Task: estimate the HSE06 hybrid DFT result for BaMgSe2O8 (R-3, No. 148).
Answer: CBM effective mass 0.50 m0

Q: What does r2SCAN meta-GGA give for In2Al3Sb5 (I-4m2)?
A: The CBM effective mass is 0.07 m0.

Q: What does r2SCAN+D4 give for In3Ga3Se4Te2 (Cm, No. 8)?
A: The CBM effective mass is 0.14 m0.

Q: What does HISS+SOC give for a sheet of Sr2SnI6 (C2/m) (2 layers)?
A: The CBM effective mass is 0.49 m0.

Task: estimate the TM result for CaHfIrGa (F-43m, No. 216) (remark: doubtful).
Answer: CBM effective mass 0.78 m0

Task: estimate the r2SCAN meta-GGA result for Sr5CaSSe3Te2 (Cm) (remark: doubtful).
Answer: CBM effective mass 0.38 m0

Task: estimate the r2SCAN meta-GGA result for Y2CuAgSe4 (Pm).
Answer: CBM effective mass 0.57 m0

Task: estimate the MS0 result for BaBiSbO4 (C2/m, No. 12) (remark: doubtful).
Answer: CBM effective mass 0.48 m0

Task: estimate the DFT (PBEsol) result for Cd2ZrO4 (P4_322, No. 95).
Answer: CBM effective mass 0.33 m0

Task: estimate the HISS result for a sheet of Al2S2Se (C2/m) (2 layers) (remark: doubtful).
Answer: CBM effective mass 0.74 m0

Q: What does DFT-LDA give for CaMgF4 (P4/mmm, No. 123)?
A: The CBM effective mass is 0.53 m0.

Q: What does AK13 give for CsRbCaH4 (Cmcm, No. 63) (remark: doubtful)?
A: The CBM effective mass is 1.50 m0.

Q: What does HSE12s give for BeZnSnGeP4 (I-4, No. 82) (remark: doubtful)?
A: The CBM effective mass is 0.58 m0.

Q: What does r2SCAN+D3(BJ) give for Li2HfBr6 (P-31m, No. 162) (remark: doubtful)?
A: The CBM effective mass is 2.39 m0.

Q: What does DFT (PBEsol) give for ScAsS4 (I-4, No. 82) (remark: doubtful: it relaxed to a cell whose proportions differ from the given one's by over 8%)?
A: The CBM effective mass is 1.95 m0.

Q: What does DFT (PBEsol) give for RhAsP (P2_1, No. 4) (remark: doubtful)?
A: The CBM effective mass is 1.18 m0.

Task: estimate the r2SCAN+D3(BJ) result for InGa3Te2Se2 (Cm, No. 8).
Answer: CBM effective mass 0.12 m0

Task: estimate the rVV10 result for a 2D slab of As2O3 (arsenic trioxide) (C2, No. 5) (1-layer-thick film).
Answer: CBM effective mass 2.19 m0

Q: What does mBEEF give for RbCrSe2 (R-3m, No. 166)?
A: The CBM effective mass is 0.46 m0.

Task: estimate the GFN1-xTB (tight binding) result for Si3GeC4 (Amm2, No. 38).
Answer: CBM effective mass 0.44 m0

Task: estimate the r2SCAN meta-GGA result for FrCsMn2Br6 (P-6m2, No. 187) (remark: not the ground state).
Answer: CBM effective mass 1.49 m0

Q: What does HISS give for MoTe2 (molybdenum ditelluride) (P-6m2, No. 187)?
A: The CBM effective mass is 0.50 m0.

Q: What does r2SCAN meta-GGA give for BaSrTlInI6 (R3, No. 146) (remark: doubtful)?
A: The CBM effective mass is 1.08 m0.

Q: What does r2SCAN meta-GGA give for SrAl2As2 (P63/mmc)?
A: The CBM effective mass is 0.32 m0.

Task: estimate the DFT (PBEsol) result for Lu2Si2O7 (lutetium pyrosilicate) (P2_1/c, No. 14).
Answer: CBM effective mass 0.44 m0

Task: estimate the PBEsol+D3(BJ) result for AlGaGe2S6 (P312).
Answer: CBM effective mass 0.23 m0

Task: estimate the r2SCAN+rVV10 result for a sheet of NiO2 (P63mc) (1 layer).
Answer: CBM effective mass 0.98 m0

Task: estimate the DFT (PBEsol) result for Li3PS4 (I-42m) (remark: doubtful).
Answer: CBM effective mass 1.12 m0

Q: What does r2SCAN meta-GGA give for La4YAl3O12 (P-1, No. 2) (remark: doubtful)?
A: The CBM effective mass is 2.04 m0.

Task: estimate the HISS result for SrAg2Te2 (C2/c, No. 15).
Answer: CBM effective mass 0.37 m0

Task: estimate the vdW-DF2 result for Tl2ZnSiTe4 (I-42m).
Answer: CBM effective mass 0.43 m0

Task: estimate the HSE03+SOC result for CuBSSe (I2_12_12_1, No. 24).
Answer: CBM effective mass 0.40 m0